1. ferroelectric LiTaO3 (R3c), As on Ta's site: r²SCAN with HSE06 band edges (remark: the host's gap is unsure; the carriers probably lie mostly on the host's atoms) transition level ε(0/-2) measured from the VBM 3.77 eV, transition level ε(0/-2) measured down from the CBM 1.67 eV
2. gaseous Ru(PhEt)(cod), name: (1,5-cyclooctadiene)(ethylbenzene)ruthenium: r²SCAN-D4//ωB97X-D3(BJ) (remark: not checked against measurements; the ion is at best metastable) anion vertical detachment energy 0.37 eV
3. the gas-phase ion-pair formation e⁻ + MoBr(CO)3 → Mo(CO)3⁺ + Br⁻ + e⁻: PBE0-D3(BJ)//ωB97X-D3(BJ) (remark: not checked against measurements) Eth (thermochemical, 0 K) 7.87 eV
4. organosilicate glass (SiCOH) with CH3/Si = 1 (Si22C22O33H66 model), one HCl molecule: transition-state theory on r²SCAN+rVV10 (remark: not checked against measurements; the glass is a bond-switching model; may hold only below about 10^5 Pa; uncertain by an order of magnitude or more; a real film may be far more permeable; in some cells a lower path may be missing, or the top is approximate, as no saddle converged, or one of the path's saddles is unconfirmed, so the barrier may be too low) log10 of the permeability coefficient in mol/(m·s·Pa) at infinite dilution and 25 °C, median over 5 simulation cells -16.3
5. rearranged form of amorphous Si3N4 with NH2 and NH, one impact of a neutral 25 eV Ar atom, incident along the normal, on a line that passes 1.32 Å from N 3.1 Å below the top and 1.86 Å from N 2.8 Å below the top, slab at 0 K, depths below the host's highest atom, negative above it: r²SCAN molecular dynamics (remark: one trajectory, not a mean; a learned potential made the glass) substrate kinetic energy Ek at 1.2 fs 0.00 eV, substrate kinetic energy Ek at 7.1 fs 0.00 eV, substrate kinetic energy Ek at 13 fs 0.00 eV, substrate kinetic energy Ek at 19 fs 0.02 eV, substrate kinetic energy Ek at 25.2 fs 0.36 eV, substrate kinetic energy Ek at 33.8 fs 4.82 eV
6. reaction Sc(Me-amd)* + H* → Sc* + HMe-amd* on Sc/Si-terminated ScSi(010) (axes c < a < b), HMe-amd: N,N'-dimethylacetamidine, Me-amd: N,N'-dimethylacetamidinate: r²SCAN+rVV10//rev-vdW-DF2 (remark: this method puts whole depositions too far uphill; the program warned about an electronic state) ΔrE for separately adsorbed species 2.48 eV
7. bcc W(110) / 1 atomic plane of bcc Mo(110) / bcc W(110) junction, from bottom to top, strain no more than 0.4%, close-packed rows aligned: PBEsol + Landauer transport (remark: the same calculation in r2SCAN missed its lab check on sharp joins of pure metals; an idealized interface) areal resistance 0.0917 fΩ m², R̄ 7.54 %, Landauer conductance per unit cross-sectional area 0.8229 ×10¹⁵ S/m²
8. InGaZnO4 with an amorphous structure, O atom (bonded to 1 In, 1 Ga and 1 Zn; to 1 In, 2 Ga and 1 Zn without the defect; 2.70 Å from the defect) at interstitial H (charge -1; as H on metal; nearest metals Ga at 1.6 Å, Zn at 1.7 Å, In at 2.9 Å, Zn at 3.0 Å and Zn at 3.5 Å): DFT (r2SCAN) (remark: such values missed their lab check; a learned potential made the glass; usually not the lowest form at this charge; includes a lasting rearrangement of the glass) electric quadrupole coupling constant C_Q of the O-17 nucleus 4.04 MHz, EFG asymmetry parameter η 0.61
9. gas-phase conversion of MoO2Br2 to MoO2(NH2NH)Br via protonolysis by N2H4 with release of HBr: transition-state theory with Eckart tunneling on CCSD(T)//ωB97X-D3(BJ) (remark: the same calculation in ωB97M-V missed its lab check on rates; its basis overbinds saddles with such heavy atoms, so the barrier is probably too low) log10 k_HPL at 100 °C (k in cm³/molecule/s) -16.9, log10 k_HPL at 200 °C (k in cm³/molecule/s) -16.6, log10 k_HPL at 300 °C (k in cm³/molecule/s) -16.3, log10 k_HPL at 400 °C (k in cm³/molecule/s) -16.1
10. monoclinic ZrO2 (P2_1/c), Mg-for-Zr substitution paired with a missing O atom, lowest-energy structure taken separately for each charge: DD-r²SCAN (remark: the supercell may bias an open shell's anisotropy; a doubtful electronic state; not checked against measurements) strain derivative of the defect formation energy, dE_f/dε, for biaxial tension in the (001) plane, q = -1, EF at the VBM 0 meV/%, dE_f/dε (uniaxial stress ∥ [100], tensile ε > 0, q = -1, EF = E_VBM) -55 meV/%
11. free-standing (100) film of 5 cation layers cut from body-centred tetragonal (P42/mnm) GaN, pristine surface, indexed using lattice parameters 5.5, 5.5 and 3.2 Å: r²SCAN+rVV10 (remark: the same calculation in HSE06 missed its lab check; the k-mesh can miss a band edge) ionisation potential from the bulk valence band maximum averaged over the two faces 5.93 eV
12. reactant complex of the gas-phase ligand exchange Ir(acac)(CO)2 + Al(CH3)2Cl → IrCl(CO)2 + Al(acac)(CH3)2, singlet; acac: acetylacetonate: PBE0-D3(BJ)//ωB97X-D3(BJ) (remark: not checked against measurements) enthalpy change from the free reactants at 298 K -58.2 kJ/mol
13. a-Ga-Zn-O (cation ratio Ga:Zn = 5:1), Ga atom (neighbours O at 1.83, 1.86, 1.87, 1.94 and 2.13 Å; nearest metal Ga at 2.91 Å; 5.11 Å from the defect) at an O vacancy (charge +1; the missing O was bonded to 3 Ga; nearest metals Ga at 1.9 Å, Ga at 2.1 Å, Ga at 2.4 Å, Ga at 2.4 Å and Ga at 3.2 Å): DFT (r2SCAN) (remark: not checked against measurements; a learned potential made the glass; this method's Ga and In couplings were 30 to 70% too small in two measured radicals; the isotropic part lacks core polarization; this form is never the stable one in HSE06) isotropic hyperfine coupling a_iso of gallium-69 35.3 MHz, ⁶⁹Ga principal hyperfine coupling (smallest in magnitude) 33.7 MHz, principal ⁶⁹Ga HFCC (middle in magnitude) 34.2 MHz, ⁶⁹Ga hyperfine principal value (largest in magnitude) 38.1 MHz
14. bond scission in adsorbed C2H5 yielding CH3CH* + H* on the Ni/Si termination of NiSi(010) (Miller indices for b < a < c): harmonic transition-state theory on rev-vdW-DF2 (remark: this method missed its lab check on barriers) log10(k1/s⁻¹), forward step, T = 200 °C 0.7, log10(k1/s⁻¹), forward step, T = 300 °C 2.9, log10(k1/s⁻¹), forward step, T = 400 °C 4.5, log10 of the reverse rate constant in s⁻¹ at 300 °C, per site at unit coverages 2.0
15. pristine W(110), trichloro(cyclopentadienyl)hafnium adsorbed on a full inhibitor layer of acetylacetone (enol) (bound by Hacac → C5H7O2* + ½ H2; 2.7 per nm²), less one molecule per cell,, 1.48 nm² supercell: transition-state theory on optB88-vdW//r²SCAN+rVV10 (remark: not checked against measurements; with estimated vibrations) Arrhenius activation energy for molecular desorption (250 °C) 2.05 eV, lg(k_des/s⁻¹), molecular desorption, T = 150 °C -5.8, lg(k_des/s⁻¹), molecular desorption, T = 250 °C -1.1, lg(k_des/s⁻¹), molecular desorption, T = 350 °C 2.0
16. an isolated pair of neutral N and Nb atoms, lowest electronic state found: scalar-relativistic r²SCAN ΔE from the lowest to the next-lowest electronic configuration found at R = 0.6 Å 0.90 eV, ΔE from the lowest to the next-lowest electronic configuration found at R = 0.7 Å 0.32 eV, ΔE from the lowest to the next-lowest electronic configuration found at R = 0.8 Å 0.27 eV, ΔE from the lowest to the next-lowest electronic configuration found at R = 0.9 Å 0.60 eV, ΔE from the lowest to the next-lowest electronic configuration found at R = 1 Å 0.10 eV, ΔE from the lowest to the next-lowest electronic configuration found at R = 1.1 Å 0.31 eV
17. orthorhombic RhSi (Pnma), N interstitial migration: r²SCAN+rVV10 on rescaled r²SCAN geometries (remark: not checked against measurements) activation barrier for 3D migration neglecting zero-point vibrational energy 1.71 eV, 3D diffusion barrier with r2SCAN zero-point correction 1.67 eV
18. Pca2₁ ZrO2 with 18.8% Sn on the cation sites, zero stress, single Zr26Sn6O64 SQS, homogeneous polarization switching via Pbcm, O ions crossing the cation planes: DFT-PBEsol (remark: the same calculation in r2SCAN+rVV10 missed its lab check; real films switch at far lower fields) forward intrinsic coercive field (maximum-slope estimate from the switching path) 13.4 MV/cm, theoretical intrinsic coercivity from the steepest slope of the polarization-reversal path, backward 13.4 MV/cm
19. cubic Al2Au (Fm-3m), missing Al atom: RPBE (remark: the same calculation in r2SCAN missed its lab check on diffusion in compounds) migration barrier 0.91 eV, activation energy for diffusion (formation + migration), stoichiometric crystal at 300 °C 2.11 eV
20. dipolar dissociation (DD) channel e⁻ + Mo(PF3)5 → [PF3]⁻ + [Mo(PF3)4]⁺ + e⁻ (gas phase): ωB97M-V//ωB97X-D3(BJ) (remark: not checked against measurements) Eth (thermochemical, 0 K) 10.06 eV
21. surface decomposition of H2O* to OH* + H* on the Al termination of Al3Ta(110): rev-vdW-DF2 (remark: this method missed its lab check) ETS − EIS, with the adsorbed reactant as initial state 0.52 eV, energy of the activated complex relative to the reactant in the gas phase -0.03 eV
22. Ga-site-doped InGaZnO4 (R3m, Sn/(Sn + Ga) = 6.25 at.%, N_Sn = 7.7×10²⁰ cm⁻³), Ga and Zn on separate crystal planes, periodically arranged neutral dopants, cell fixed to the undoped r2SCAN one, spin-orbit interaction omitted: LAK on r²SCAN geometries (remark: the same calculation in HSE06 missed its lab check) calculated change in Eg with doping (host-like valence edge to host-like conduction edge) -0.085 eV
23. an isolated pair of neutral Si and As atoms, lowest electronic state found, relative to the separate atoms: scalar-relativistic r²SCAN (remark: not checked against measurements) energy relative to the separated atoms at R = 1.8 Å -2.071 eV, energy relative to the separated atoms at R = 2 Å -3.246 eV
24. Hf substituting for Ga, with H added, near the a-Al2O3/a-InGaZnO4 interface, 3.8 Å from interface 1 on the amorphous InGaZnO4 side: DFT (r2SCAN) (remark: one site in one model; one charge is only metastable; the glass itself may hold the carrier; includes a wider rearrangement of the stack; the same calculation in HSE06 missed its lab check) Et − Ev (+2/0), a-InGaZnO4 2.40 eV
25. *SiHCl3 → *SiCl3 + *H over Rh(111): rev-vdW-DF2 (remark: not checked against measurements) ΔrE for separately adsorbed species -1.79 eV
26. subsurface B interstitial in Ta(110), areal boron concentration 1.6 nm⁻², lowest-energy configuration with the atom in the first 2.15 Å below the surface: rev-vdW-DF2 Δr_max (host atoms) 0.73 angstrom, host deformation energy 1.39 eV
27. polar o-phase (Pca21) Hf0.5Zr0.5O2 (111) film with 5 layers of metal ions and vacuum on both sides, polarization along c, alternating Hf and Zr planes, 2 O replaced by NH per 45 Å² cell on each surface: r²SCAN+rVV10 (remark: not checked against measurements) mean bond length of N bound to 4 cations (inside the film) 2.12 Å, mean Bader charge of N bound to 4 cations (inside the film) -1.66 e
28. wurtzite AlN with O on 6.25% of the anion sites and compensating vacancies on 2.08% of the cation sites, (0001) film at +1% biaxial strain, Al47N45O3 cell, single domain: DFT-PBEsol (remark: the same calculation in r2SCAN+rVV10 missed its lab check) d33,f (clamped film, out-of-plane) 5.72 pm/V
29. Si(111) covered by 1 ML F (one per top Si atom), etch step (*Si)3SiF + CF3(g) → (*Si)2SiF(CF3) + *Si• (CF3• breaking the Si-Si back bond), 1.15 nm² surface cell: HSE06-D3(BJ)//r²SCAN+rVV10 with a ωB97M-V cluster correction (remark: r2SCAN+rVV10 missed its lab check on barriers; semilocal DFT tends to lower or remove radicals' barriers) E(TS) − E(adsorbed state) 0.87 eV, transition-state energy vs. reactants at infinite separation 0.76 eV, overall activation energy, taken as the largest climb from any state to a later one 0.87 eV
30. gaseous WCp(CO), name: carbonyl(cyclopentadienyl)tungsten: ωB97X-D3(BJ) (remark: a ground state's spin is unsure) net Hirshfeld charge on the W atom 0.18 e, net Hirshfeld charge on the C₅H₅ ligand 0.01 e, Hirshfeld charge on the CO ligand -0.18 e, Hirshfeld spin population ρ_spin(W) 3.75, Hirshfeld ρ_spin(Cp) 0.44, Hirshfeld spin population of the CO ligand 0.81
31. 4H-SiC, W at an interstitial site, overall spin moment 0 μB when the defect charge is +2, 1 μB when it is +1: hybrid DFT (HSE06) (remark: such barriers missed their lab check, and real ones can be far lower) Marcus barrier height for electron trapping at the defect with charge +2 1.24 eV, hole capture barrier Eb (classical, CCD, initial charge state q = +1) 0.97 eV, Marcus hole-capture barrier, q = +1 0.33 eV
32. pristine Ru(0001), reaction [C4H7O]* + Ru(dmbd)(CO)3 → [C4H7O]Ru(dmbd)(CO)2* + CO (Ru(dmbd)(CO)3 = tricarbonyl(2,3-dimethylbutadiene)ruthenium) at a full inhibitor layer of butanal (bound by butanal → C4H7O* + ½ H2; 3.8 per nm²), 1.57 nm² supercell: rev-vdW-DF2//r²SCAN+rVV10 (remark: not checked against measurements; a spectator ligand has slipped on or left its metal) reaction energy between isolated reactants and isolated products 2.41 eV